Calculated properties

Crystal	Symmetry	Case	Functional	Remark	Result
Cu2NiPbO4	P2/m, monoclinic	-	DFT-PBEsol	not the ground state	lowest q = 0 optical phonon frequency ν_opt (minus sign if imaginary) 41.96 cm⁻¹
Na2AgAuTe2	P-6m2, hexagonal	-	DFT-r2SCAN	-	density 6.307 g/cm^3; mean NN distance 2.950 Å; a-axis length 4.702 Å; c 8.334 Å; ⟨dNN⟩ (Na site, 12-fold coordination) 3.422 Å
La2YScO8	Cm, monoclinic	-	MACE-MPA-0+D3(BJ) (machine-learned potential)	-	average volume per atom 14 Å³ per atom
NbSi5C6	P3m1, trigonal	-	DFT-PBEsol	without LO-TO splitting	ω_max(Γ) 870 cm⁻¹
Al2PSb	R3m, rhombohedral	-3% biaxial strain in the (10-10) plane	DFT-r2SCAN	-	lowest q = 0 optical phonon frequency ν_opt (minus sign if imaginary) 70.48 cm⁻¹; Tr(κL)/3 at 300 K 39.18 W m⁻¹ K⁻¹; phonon thermal conductivity perpendicular to the c-axis at 300 K 42.76 W m⁻¹ K⁻¹; κph ∥ c at 300 K 32.02 W m⁻¹ K⁻¹; average κL at 300 K (isotopically pure) 40.06 W m⁻¹ K⁻¹
KLi3TiS4	P-43m, cubic	-	DFT (LDA)	-	formation energy -1.5 eV atom⁻¹
Zn3ScAlS6	R3m, rhombohedral	-	rVV10	-	average volume per atom 21 Å³ per atom
Sb4Se3	R-3m, rhombohedral	-	optPBE-vdW	-	formation energy -0.2 eV atom⁻¹